Formula & Symmetry & Method & Result \\
\hline
AlIn₃NPAs₂ & Amm2 & r2SCAN & average distance from In to the nearest atom 2.348 Å \\
AlIn₃N₂PAs & Cm & r2SCAN & average distance from In to the nearest atom 2.234 Å; average distance from Al to the nearest atom 1.866 Å \\
In₄GaAlNP₅ & Cm & r2SCAN & average distance from In to the nearest atom 2.350 Å; average distance from Ga to the nearest atom 2.245 Å \\